Within RPBE//rev-vdW-DF2, the breakup of surface-bound SiClI into an adsorbed SiI fragment and one chlorine adatom on the scandium/silicon-terminated (010) face of ScSi (c the shortest axis, b the longest) (remark: the saddle is mainly another motion than the bond's breaking) is found to have an ETS − EIS, with the adsorbed reactant as initial state of 0.04 eV.
Within PBEsol, the band of the Si-Cl stretch of Cl bonded to Si (one mode per cell) at the reacting site after the step SiMe3Cl → SiMe3* + Cl* on bare Si(100), with buckled dimers (p(2×2)) (1.2 nm² cell) (remark: not checked against measurements; the product may have lower forms) is found to have an infrared intensity per cell for polarization perpendicular to the surface of 12 km/mol.
one S atom on free-standing graphene with a V6 pore whose 6 edge carbons are each capped by one F was studied in r2SCAN+rVV10 (remark: the atom probably desorbs more easily than it passes), where its zero-point correction to the barrier for crossing the sheet from where the species lands equals -0.01 eV.
Within ωB97M-V/C-PCM//B3LYP-D4, wet-chemical oxidation of the Si-Si bond in the native-oxide-on-silicon model cluster SiH(OSiH3)(SiH3)-SiH3 by aqueous H2O2 containing HCl (stepwise oxidation, alternative to the lowest path found, 3 added explicit waters, 1 M preassembled etchant) (remark: this method missed its lab check) is found to have a Gibbs free energy barrier at 25 °C (largest rise from the reactants or any preceding minimum) of 131.9 kJ mol⁻¹.
A C atom (in C4H12NSi; bonded to 3 H and Si; one of 2 alike) of reacted SiMe2(NMe2)2 (split into C4H12NSi (on Ga and O) and C2H6N (on Ga)) on pristine (010) facet of β-phase Ga2O3 (θ = 0.73 nm⁻²) was studied in r2SCAN+rVV10 (remark: the surface is metastable, as it has a lower form; other products may be lower), where its d(C–H) equals 1.09 Å, its d(C–Si) equals 1.87 Å and its height h above the top non-H atom of the adsorbate-free slab equals 2.8 Å.
Within r2SCAN on r2SCAN+rVV10 geometries, an unsupported 6-cation-layer ZrO2 (-111) slab cleaved from the monoclinic P21/c phase (Zr-site Sc doping at mid-thickness, 2 Sc and 1 vacant O site per 44 Å² of film, uncapped) (remark: not checked against measurements) is found to have a Sc solution energy with bixbyite Sc2O3 as source and monoclinic ZrO2 as sink of 0.741 eV per Sc and an absolute difference in vacuum-level step between the doped and undoped films of 0.12 eV.
Within PBEsol at r2SCAN's lattice, the oxygen interstitial (O_i) in cubic GaAs (defect with full tetrahedral symmetry, q = -2) is found to have an average distance between the defect O and its 4 neighbouring Ga atoms in a supercell of 64 lattice sites sampled at a single k-point of 2.074 Å.
Within r2SCAN molecular dynamics, a recoiling N atom in Si3N4 (β-Si3N4-type, C3-axis site, 3 Si neighbours, 182-atom cell, 0 K, knock-on aimed about 3° off one bond, toward its partner, 3° from the nearest bonded-neighbour direction, 87° to the c axis, miss distance 0.1 Å to the Si atom 1.7 Å ahead, single run at 51.4 eV recoil energy) is found to have a number of displaced atoms remaining (interstitial, off-site or antisite) of 2, a number of atoms relocated to another lattice site of their own species of 0.00 and a final PKA distance d_final from its starting site of 1.4 Å.
the reaction Rh(hfac)(CO)2(g) + NH3(g) → Rh(s) + 2 CF3CHO(g) + HCN(g) + 2 CO(g) + 1/2 H2(g) (hfac: hexafluoroacetylacetonate) was studied in rev-vdW-DF2 (remark: this method missed its lab check, putting depositions too far uphill), where its electronic contribution to the reaction energy equals 4.22 eV, its ΔG_rxn (200 °C, each gas at 1 bar) equals 1.06 eV, its ΔG_rxn (300 °C, each gas at 1 bar) equals 0.49 eV and its ΔG_rxn (400 °C, each gas at 1 bar) equals -0.08 eV.
An O atom (bonded to 2 Ga and 1 Zn; 3.05 Å from the defect) at an O vacancy holding two H (charge +2; as one H on metal and a hydroxyl; the missing O was bonded to 3 Ga; nearest metals Ga at 1.8 Å, Ga at 1.8 Å, Ga at 2.5 Å, Ga at 3.3 Å and Ga at 3.4 Å) in amorphous gallium zinc oxide with an atomic Ga:Zn ratio of 5:1 was studied in LAK on r2SCAN geometries (remark: such values missed their lab check; a learned potential made the glass), where its ¹⁷O quadrupole coupling C_Q (eQV_zz/h) equals 4.88 MHz.
One N2 molecule in GeSe (amorphous) (at one cell's bottleneck, in a ring of 11 Ge and 5 Se atoms, centred 1.8 Å from the nearest atom of the undisturbed glass, closest contact N to Se 2.88 Å) was studied in rev-vdW-DF2 on r2SCAN+rVV10 geometries (remark: not checked against measurements; a learned potential made the glass; the top is approximate, as no saddle converged), where its gas permeation barrier, taken as the maximum insertion energy along the easiest path through the glass with respect to the free gas equals 1.29 eV and its energy barrier for diffusion along the easiest path through the glass (highest point minus lowest-energy site) equals 1.05 eV.
The band of the C-H stretch of CH3 bonded to N (the lower in wavenumber of 2 such; one mode per cell) at the reacting site after the step SiMe3(NMe2) → SiMe3* + NMe2* on Ru(0001), with a quarter layer of O in hcp hollows (2×2) (slab model with a cell area of 1.0 nm²) was studied in r2SCAN+rVV10 (remark: the product may have lower forms), where its average length of the bonds undergoing the stretching vibration equals 1.125 Å and its interatomic force constant along the bond axis, from the Cartesian Hessian equals 21.8 eV/Å².